Calculated properties

Formula; Space group; System; Functional; Remark; DSS [MHz]; Magnitude of the zero-field splitting parameter E (spin-spin contribution only) [MHz]
4H-silicon carbide; P63mc; C–P complex (C_i–P_Si), 4H, q = +1, S = 1, Si(h) site, approx. Cs symmetry; HSE06; "such values missed their lab check; not corrected for spin contamination; values under 150 MHz may be the supercell's"; 1819; 114
alpha-quartz silicon dioxide; P3221; N–Al complex (N_O–Al_Si), spin-1 center in the 0 charge state, symmetry close to C1; PBEsol on HSE06 geometries; "such values missed their lab check; not corrected for spin contamination; values under 150 MHz may be the supercell's"; 40908; 27
silicon-I; -; B-vacancy complex (V_Si–B_Si), q = -1, S = 1, approx. C3v; r2SCAN on HSE06 geometries; "such values missed their lab check; not corrected for spin contamination"; 679; 0.00
carbon (C); Fd-3m; substitutional Mg atom (Mg_C), spin-3/2 center with charge +1 and near-Td symmetry; DD-PBE0 on HSE06 geometries; "such values missed their lab check; not corrected for spin contamination; values under 150 MHz may be the supercell's"; 0.00; 0.00